Simulation summary

According to TASK on r²SCAN+rVV10 geometries, the short-circuited Mo(110)/Pca2_1-HfO2(001)/Mo(110) heterostructure (6 cation planes thick, bcc Mo strained to fit the film, abrupt single-domain model, polarization counted from cubic fluorite) (remark: the same calculation in r2SCAN+rVV10 missed its lab check; the film is so thin that its interfaces distort its middle; includes any change in the interface's bonding) has a switching-induced shift of the electron injection barrier (P away from minus toward the electrode) of -0.22 eV.

At the PBEsol with a finer k-mesh on r²SCAN+rVV10 geometries level, a shorted ZrO2-based FeCAP (Pca21 phase, (111) orientation) with VN(111) electrodes terminated by nitrogen (6 cation planes thick, rock-salt VN strained to fit the film, abrupt single-domain model, polarization counted from cubic fluorite) (remark: the same calculation in r2SCAN+rVV10 missed its lab check; the electrode is strained by up to 6.5%; an electrode reconstructed; includes any change in the interface's bonding) shows a switching-induced shift of the electron injection barrier (P away from minus toward the electrode) of -0.33 eV.

According to TASK on r²SCAN+rVV10 geometries, the Pt(111)/wz-Al0.67Sc0.33N(0001)/Pt(111) heterostructure under short-circuit conditions (8 cation planes thick, ordered alloy with zigzag chains of the rarer cation, fcc Pt strained to fit the film, single domain, with 1 N added for each outermost cation at its top interface, at the bottom electrode) (remark: the same calculation in r2SCAN+rVV10 missed its lab check; an interface reacted; includes any change in the interface's bonding) has a switching-induced shift of the electron injection barrier (P away from minus toward the electrode) of -0.39 eV.

At the PBEsol on r²SCAN+rVV10 geometries level, a shorted capacitor of wurtzite AlN (0001) between NiAl(110) electrodes (8 cation planes thick, CsCl-type NiAl strained to fit the film, abrupt single-domain model) (remark: the same calculation in r2SCAN+rVV10 missed its lab check; the electrode is strained by up to 6.0%; includes any change in the interface's bonding) shows a switching-induced shift of the electron injection barrier (P away from minus toward the electrode) of -0.41 eV.

According to r²SCAN+rVV10, a tetragonal P4mm PbTiO3(001) ferroelectric capacitor with Pt(001) electrodes under short-circuit boundary conditions (17 cation planes thick, ending in TiO2, at -3% biaxial strain, fcc Pt strained to fit the film, abrupt single-domain model) (remark: this method missed its lab check; includes any change in the interface's bonding) has a switching-induced shift of the electron injection barrier (P away from minus toward the electrode) of -0.20 eV, a ferroelectric modulation of the electron barrier height after scaling to a thick film (polarisation away from minus towards the electrode) of -0.19 eV and an effective interfacial screening length of -0.007 Å.

At the PBEsol on r²SCAN+rVV10 geometries level, the Al(001)/wz-Al0.67Sc0.33N(0001)/Al(001) heterostructure under short-circuit conditions (8 cation planes thick, ordered alloy with zigzag chains of the rarer cation, fcc Al strained to fit the film, abrupt single-domain model) (remark: the same calculation in r2SCAN+rVV10 missed its lab check; an electrode reconstructed; includes any change in the interface's bonding) shows a switching-induced shift of the electron injection barrier (P away from minus toward the electrode) of -0.55 eV.

At the LDA on r²SCAN+rVV10 geometries level, a shorted capacitor of tetragonal (P4mm) PbTiO3 (001) between Ir-ended IrAl(001) electrodes (16 cation planes thick, ending in TiO2 below and PbO above, CsCl-type IrAl strained to fit the film, abrupt single-domain model, at the bottom electrode) (remark: the same calculation in r2SCAN+rVV10 missed its lab check; the electrode is strained by up to 8.3%; carriers spilled into the film in r2SCAN+rVV10, so barriers and fields reflect a pinned band edge, not the interface; includes any change in the interface's bonding) shows a switching-induced shift of the electron injection barrier (P away from minus toward the electrode) of 0.81 eV.

At the spin-polarized r²SCAN+rVV10 on geometries relaxed without spin level, the Pd(111)/Pca2_1-Hf0.5Zr0.5O2(111)/Pd(111) junction in short circuit (6 cation planes thick, ordered alloy, fcc Pd strained to fit the film, abrupt single-domain model, polarization counted from cubic fluorite) (remark: the same calculation in r2SCAN+rVV10 missed its lab check; includes any change in the interface's bonding) shows a switching-induced shift of the electron injection barrier (P away from minus toward the electrode) of 0.17 eV.